First-principles data

- Cs2ThU3O12 (R-3m): r2SCAN shifted to the HSE06 gap direct absorption edge (α = 1 μm⁻¹) 4.20 eV, theoretical energy difference ΔE (absorption onset minus band gap) 0.36 eV, direct absorption edge (α = 10 μm⁻¹) 4.38 eV, direct contribution to the absorption coefficient at 589 nm 0.00 per μm, η_max of an ideal 0.5 μm thick solar cell (direct transitions only) 0.0 %